DFT results

Formula	Space group	Case	Functional	Remark	Result
LuMn2O5	Pbam	-	r²SCAN+U and HSE06	-	electronic contribution to the dielectric constant 5.36; ionic permittivity 8.45; real part of the refractive index 2.32; birefringence Δn 0.307; below-gap reflectance 0.158; high-frequency polarizability α_∞ 12.1 Å³ per formula unit
Rb3Au3Sb2	R-3m	holes	HSE06 + SOC	-	(S²σ/τ)_max at T = 300 K 24 ×10¹⁰ W/(m K² s); (S²σ/τ)_max at T = 600 K 39 ×10¹⁰ W/(m K² s); (S²σ/τ)_max at T = 900 K 50 ×10¹⁰ W/(m K² s)
Cd2SiAs4	Pnma	-	r2SCAN	-	phonon-induced slope of E_g(T) at 300 K without thermal expansion -0.29 meV/K; electron-phonon zero-point renormalization of the band gap (fixed lattice) -39 meV; phonon-induced band gap shift at 300 K (fixed lattice, including zero-point motion) -105 meV
Zn2GeSiAs4	I-42m	at 300 K	r2SCAN	-	size of cubic forces relative to harmonic forces in per cent for classical thermal motion 17; 100 × τ_4ph⁻¹/τ_total⁻¹ for heat-carrying modes 10; 100 × κ_C/(κ_P + κ_C) 1
Ag2GeSiTe4	Fmm2	-	r²SCAN + SOC	The undoped crystal's own electrons and holes change the coefficient by 10 μV/K or more up to 10¹⁸ per cm³ at 300 K, up to 10¹⁹ at 600 K and up to 10²⁰ at 900 K, and the second set's often at heavier doping and lower temperature too. Those values, of which some even have their sign reversed, hang on the gap, and on giving electrons and holes the same relaxation time. r2SCAN usually makes a gap too narrow. HSE06 gives these bands a gap of 0.41 eV	intrinsic Seebeck coefficient along the a axis at 300 K 22 μV K⁻¹; intrinsic Seebeck coefficient along the a axis at 600 K 9 μV K⁻¹; intrinsic Seebeck coefficient along the a axis at 900 K -3 μV K⁻¹; intrinsic S_bb(300 K) -214 μV K⁻¹; intrinsic S_bb(600 K) -138 μV K⁻¹; intrinsic S_bb(900 K) -146 μV K⁻¹
HfSe2	R-3m	-	HSE06 + SOC	-	intrinsic electrical conductivity in the a direction divided by the relaxation time at 600 K 0.0034 ×10¹⁸ per Ω m s; intrinsic electrical conductivity in the a direction divided by the relaxation time at 900 K 0.092 ×10¹⁸ per Ω m s; conductivity-to-relaxation-time ratio (undoped, c direction, 600 K) 0.00077 ×10¹⁸ per Ω m s; conductivity-to-relaxation-time ratio (undoped, c direction, 900 K) 0.024 ×10¹⁸ per Ω m s
TiRuSi	Pnma	-	r²SCAN + SOC	The undoped crystal's own electrons and holes change the coefficient by 10 μV/K or more up to 10²¹ per cm³ at 300 K, up to 10²¹ at 600 K and up to 10²¹ at 900 K, and the second set's often at heavier doping and lower temperature too. Those values, of which some even have their sign reversed, hang on the overlap, and on giving electrons and holes the same relaxation time. HSE06 gives these bands no gap	intrinsic Seebeck coefficient along the a axis at 300 K -57 μV K⁻¹; intrinsic Seebeck coefficient along the a axis at 600 K -85 μV K⁻¹; intrinsic Seebeck coefficient along the a axis at 900 K -76 μV K⁻¹; intrinsic S_bb(300 K) -10 μV K⁻¹; intrinsic S_bb(600 K) -8 μV K⁻¹; intrinsic S_bb(900 K) 10 μV K⁻¹
CaZnGe2O6	C2/c	evaluated at temperature T = 600 K	r2SCAN	-	phonon thermal conductivity (κ_ph) 3.2 W/m·K; κ_L (isotopically pure) 3.2 W/m·K; lattice thermal conductivity at a crystallite size of 100 nm 2.5 W/m·K; phonon thermal diffusivity D_ph 1.1 mm²/s; ρc_v 2.84 MJ/(m³ K); mode-heat-capacity-weighted average anharmonic linewidth as a percentage of frequency 4.4
PbGaO(BO3)	Pnma	holes	r²SCAN + SOC	-	Seebeck coefficient α for a doping density of 1e+18/cm³ at 600 K 702 μV K⁻¹; Seebeck coefficient α for a doping density of 1e+19/cm³ at 600 K 503 μV K⁻¹; Seebeck coefficient α for a doping density of 1e+20/cm³ at 600 K 306 μV K⁻¹; Seebeck coefficient α for a doping density of 1e+21/cm³ at 600 K 118 μV K⁻¹
NiGa2S4	C2	evaluated at temperature T = 300 K	r2SCAN	-	lattice thermal conductivity κ_L in the a direction 3.9 W/m·K; κ_L along b 3.9 W/m·K; κ_L along c 4.8 W/m·K
SrGaPO	P63mc	electrons	HSE06 + SOC	-	Seebeck coefficient α for a doping density of 1e+18/cm³ at 900 K -680 μV K⁻¹; Seebeck coefficient α for a doping density of 1e+19/cm³ at 900 K -482 μV K⁻¹; Seebeck coefficient α for a doping density of 1e+20/cm³ at 900 K -288 μV K⁻¹; Seebeck coefficient α for a doping density of 1e+21/cm³ at 900 K -115 μV K⁻¹
Sr6SeS5	C2/m	CB electrons	r²SCAN + SOC	-	Seebeck coefficient α for a doping density of 1e+18/cm³ at 300 K -496 μV K⁻¹; Seebeck coefficient α for a doping density of 1e+19/cm³ at 300 K -300 μV K⁻¹; Seebeck coefficient α for a doping density of 1e+20/cm³ at 300 K -125 μV K⁻¹; Seebeck coefficient α for a doping density of 1e+21/cm³ at 300 K -30 μV K⁻¹
TbOs2Si2	I4/mmm	Os 4f7/2	HSE06	-	core-level binding energy referenced to the Fermi level 48.80 eV
SrEr2S4	Pnma	evaluated at temperature T = 600 K	r2SCAN	-	50% quantile of the κ_L-weighted phonon frequency distribution for a 100 nm grain size 49 cm⁻¹; 90% quantile of the κ_L-weighted phonon frequency distribution for a 100 nm grain size 114 cm⁻¹
HfTe3	P21/m	at 600 K	r²SCAN+rVV10	metallic, and in good metals electrons carry most of the heat; by r2SCAN, their part is 6.1 W/(m K) at 300 K; the lattice part leaves out scattering by electrons, so may be too high	lattice thermal conductivity κ_L in the a direction 1.9 W/m·K; κ_L along b 3.1 W/m·K; κ_L along c 0.44 W/m·K
Pt	-	-	r2SCAN	-	1D u_rms(Pt) at 298 K 0.075 angstrom
β-Ba2TiO4	-	-	r2SCAN	-	phonon free energy at 50 K 53 meV atom⁻¹; phonon free energy at 100 K 49 meV atom⁻¹; phonon free energy at 200 K 34 meV atom⁻¹; phonon free energy at 298 K 10 meV atom⁻¹; phonon free energy at 600 K -103 meV atom⁻¹; phonon free energy at 1000 K -310 meV atom⁻¹
ZnIn2O4	Pnma	-	r2SCAN	-	specific isochoric heat capacity c_v at T = 298 K 0.389 J/(g K)
BaAu2GeSe2S2	C2	evaluated at temperature T = 300 K	r²SCAN+rVV10	-	median phonon mean free path for heat conduction 14 nm; v_median of heat-carrying phonons 1.2 km/s; median relaxation time of heat-carrying phonons 11 ps
CaBi2Se4	R-3m	evaluated at temperature T = 300 K	r²SCAN+rVV10	-	size of cubic forces relative to harmonic forces in per cent for classical thermal motion 21; 100 × τ_4ph⁻¹/τ_total⁻¹ for heat-carrying modes 8; 100 × κ_C/(κ_P + κ_C) 6
Ba2P2TeO9	P-1	CB electrons	r²SCAN + SOC	-	Seebeck coefficient α for a doping density of 1e+18/cm³ at 600 K -664 μV K⁻¹; Seebeck coefficient α for a doping density of 1e+19/cm³ at 600 K -465 μV K⁻¹; Seebeck coefficient α for a doping density of 1e+20/cm³ at 600 K -267 μV K⁻¹; Seebeck coefficient α for a doping density of 1e+21/cm³ at 600 K -72 μV K⁻¹
TlGaTe2	I4/mcm	-	r²SCAN+rVV10	without LO-TO splitting	top zone-centre optical mode 227 cm⁻¹
AgAuP3	C2/m	CB electrons	r²SCAN + SOC	The undoped crystal's own electrons and holes change the coefficient by 10 μV/K or more up to 10¹⁸ per cm³ at 300 K, up to 10¹⁹ at 600 K and up to 10¹⁹ at 900 K, and the second set's often at heavier doping and lower temperature too. Those values hang on the gap, and on giving electrons and holes the same relaxation time. r2SCAN usually makes a gap too narrow. HSE06 gives these bands a gap of 0.56 eV	peak thermoelectric power factor per relaxation time at 300 K for a thermopower magnitude of 100 μV/K or more 3.8 ×10¹⁰ W/(m K² s); peak thermoelectric power factor per relaxation time at 600 K for a thermopower magnitude of 100 μV/K or more 10 ×10¹⁰ W/(m K² s); peak thermoelectric power factor per relaxation time at 900 K for a thermopower magnitude of 100 μV/K or more 40 ×10¹⁰ W/(m K² s)
rock-salt SrS	Fm-3m	holes	HSE06 + SOC	-	Seebeck coefficient α for a doping density of 1e+18/cm³ at 300 K 534 μV K⁻¹; Seebeck coefficient α for a doping density of 1e+19/cm³ at 300 K 338 μV K⁻¹; Seebeck coefficient α for a doping density of 1e+20/cm³ at 300 K 163 μV K⁻¹; Seebeck coefficient α for a doping density of 1e+21/cm³ at 300 K 64 μV K⁻¹